Calculated properties

With r²SCAN, we obtain for a missing silicon atom neighboring a hydrogen interstitial defect in low quartz (SiO₂) (in its lowest form at each charge) (remark: not checked against measurements) a transition level above valence band (+1/0) of 1.57 eV.
With HSE06, we obtain for substitutional sodium on the magnesium site neighboring substitutional sodium on the magnesium site in MgO (space group Fm3̄m) (in its lowest form at each charge) (remark: not checked against measurements) a transition level above valence band (0/-1) of 0.55 eV, a pressure coefficient of the transition level's height above the valence band (0/-1) of -1 meV/GPa and a pressure coefficient of the transition level's depth below the conduction band (0/-1) of 66 meV/GPa.
Calculations on Mo on Ti's site in tetragonal SrTiO3 (space group I4/mcm) (net spin 1 μB at charge +1 and 2 μB at charge 0) with HSE06 (remark: depends on the cell's size; may include a distortion of the host itself) yield a transition level above valence band (+1/0) of 2.79 eV and a transition level below conduction band (+1/0) of 0.57 eV.
With DD-PBE0 on r2SCAN geometries, we obtain for a single interstitial Ni atom in a-GeSe (mean over cells' lowest sites) (remark: not checked against measurements; a learned potential made the glass; charge or spin leaves the guest in some cells) a transition level above valence band (+2/+1) of 0.35 eV and a transition level above valence band (+1/0) of 0.49 eV.
With G0W0 from r2SCAN + r2SCAN relaxation energies, we obtain for substitutional platinum on the dysprosium site in C-type Dy₂O₃ (on the 24d site with 6 O neighbours at a mean 2.28 Å) (remark: spin-orbit coupling matters here, and is left out; less sure for a partly filled d or f shell; the host's gap may be too narrow; not converged with the cell's size; not checked against measurements) a transition level above valence band (+2/+1) of 1.07 eV.
With r²SCAN, we obtain for substitutional technetium on the aluminum site in sapphire (Al₂O₃) (in its lowest form at each charge) (remark: not checked against measurements) a transition level above valence band (0/-1) of 4.78 eV, a pressure coefficient of the transition level's height above the valence band (0/-1) of 11 meV/GPa and a pressure coefficient of the transition level's depth below the conduction band (0/-1) of 39 meV/GPa.
With HISS, we obtain for Ca on Hf's site next to interstitial H in monoclinic HfO2 (space group P21/c) (net spin 1 μB at charge +2 and 0 μB at charge +1) (remark: the same atoms are lower as another defect; the host itself traps this carrier about as well; this method missed its lab check) a transition level above valence band (+2/+1) of 0.77 eV and a transition level below conduction band (+2/+1) of 5.81 eV.
With DD-r2SCAN, we obtain for substitutional aluminum on the silicon site neighboring a fluorine interstitial defect in 4H-SiC (space group P6₃mc) (in its lowest form at each charge) (remark: the pair may not be bound; its two charges lie on unlike sites or axes; not checked against measurements) a transition level above valence band (0/-2) of 1.73 eV, a pressure coefficient of the transition level's height above the valence band (0/-2) of 0 meV/GPa and a pressure coefficient of the transition level's depth below the conduction band (0/-2) of 3 meV/GPa.
With HSE06 on r2SCAN geometries, we obtain for an extra Ni atom in amorphous LaAlO3 (mean over cells' lowest sites) (remark: not checked against measurements; a learned potential made the glass; charge or spin leaves the guest in some cells) a transition level above valence band (0/-1) of 4.56 eV.
With rev-vdW-DF2, we obtain for Co on Mo's site beside a vacancy of Te in free-standing monolayer 2H-MoTe2 (remark: such values missed their lab check) a transition level above valence band (+1/0) of 0.03 eV, a transition level below conduction band (+1/0) of 1.07 eV, a transition level relative to the vacuum level (+1/0) of -5.05 eV, a transition level above valence band (0/-1) of 0.63 eV, a transition level below conduction band (0/-1) of 0.47 eV and a transition level relative to the vacuum level (0/-1) of -4.45 eV.
With G0W0 from r2SCAN + r2SCAN relaxation energies, we obtain for substitutional copper on the silicon site in Si₂CN₄ (space group Aea2) (remark: less sure for a partly filled d or f shell; the host's gap may be too narrow; not converged with the cell's size; not checked against measurements) a transition level above valence band (+2/+1) of 1.17 eV.
With HSE06, we obtain for substitutional platinum on the tantalum site in ferroelectric LiTaO₃ (remark: spin-orbit coupling matters here, and is left out; less sure for a partly filled d or f shell; a charge may not be stable; the host's gap is unsure) a transition level above valence band (+2/+1) of 1.16 eV, a transition level below conduction band (+2/+1) of 4.27 eV, a transition level above valence band (+1/0) of 1.34 eV, a transition level below conduction band (+1/0) of 4.09 eV, a transition level above valence band (0/-1) of 1.52 eV and a transition level below conduction band (0/-1) of 3.91 eV.
With HSE06 + a hydrogenic model with r2SCAN's band mass, we obtain for substitutional lithium on the antimony site in alpha-Sb₂Te₃ (remark: an unsure finite-size correction; spin-orbit coupling matters here, and is left out; this method missed its lab check) a transition level above valence band (0/-1) of 0.00 eV, a transition level below conduction band (0/-1) of 0.47 eV, a transition level above valence band (-1/-2) of 0.00 eV and a transition level below conduction band (-1/-2) of 0.47 eV.
Calculations on substitutional carbon on the cadmium site in ordered Mg₀.₇₅Cd₀.₂₅Te (space group P4̄3m) (an ordered alloy) with DD-RSH-CAM (remark: spin-orbit coupling matters here, and is left out) yield a transition level above valence band (-1/-2) of 2.85 eV and a transition level below conduction band (-1/-2) of 0.51 eV.
With DD-RSH-CAM + a hydrogenic model with r2SCAN's band mass, we obtain for a carbon interstitial defect in BiSbTe₃ (space group P2/m) (an ordered alloy) (remark: an unsure finite-size correction; a lower state may be missing; spin-orbit coupling matters here, and is left out; this method missed its lab check) a transition level above valence band (0/-1) of 0.00 eV, a transition level below conduction band (0/-1) of 0.47 eV, a transition level above valence band (-1/-2) of 0.00 eV and a transition level below conduction band (-1/-2) of 0.47 eV.
Calculations on an adatom of N on free-standing monolayer 1T-SnSe2 with r2SCAN+rVV10 + spin-orbit coupling (remark: the same atoms are lower as another defect; such values missed their lab check) yield a transition level above valence band (+2/+1) of -0.46 eV, a transition level below conduction band (+2/+1) of 1.53 eV, a transition level relative to the vacuum level (+2/+1) of -6.75 eV, a transition level above valence band (+1/0) of 0.13 eV, a transition level below conduction band (+1/0) of 0.95 eV and a transition level relative to the vacuum level (+1/0) of -6.17 eV.